{"formula": "orthorhombic HfMnMgS4", "sg": "No. 74", "xc": "r2SCAN", "electron DOS mass mde [m_0]": 0.71, "conduction band effective density of states Nc at 300 K [per cm³]": 1.5e+19, "energy of the next same-spin conduction band above the lowest conduction band [eV]": 0.00, "mh* [m_0]": 1.2, "valence band DOS mass [m_0]": 1.5, "effective valence band density of states (300 K) [per cm³]": 4.4e+19}
{"formula": "triclinic C14H28MnN6O4S2", "sg": "No. 2", "xc": "r2SCAN+rVV10", "electron DOS mass mde [m_0]": 4.6, "conduction band effective density of states Nc at 300 K [per cm³]": 2.4e+20, "energy of the next same-spin conduction band above the lowest conduction band [eV]": 0.00, "energy offset to the CBM of the other spin channel [eV]": 0.11, "valence band DOS mass [m_0]": 13, "effective valence band density of states (300 K) [per cm³]": 1.1e+21}
{"formula": "skutterudite CoAs3", "sg": "Im-3", "xc": "r2SCAN", "electron DOS mass mde [m_0]": 3.5, "conduction band effective density of states Nc at 300 K [per cm³]": 1.6e+20, "energy separation to the next conduction band [eV]": 0.00, "mh* [m_0]": 0.080, "valence band DOS mass [m_0]": 0.064, "effective valence band density of states (300 K) [per cm³]": 4.1e+17}
{"formula": "monoclinic PaLi3Br2Cl6", "sg": "No. 12", "xc": "r2SCAN+rVV10", "electron DOS mass mde [m_0]": 26, "conduction band effective density of states Nc at 300 K [per cm³]": 3.4e+21, "energy separation to the next conduction band [eV]": 0.24, "mh* [m_0]": 6.5, "valence band DOS mass [m_0]": 7.4, "effective valence band density of states (300 K) [per cm³]": 5.1e+20}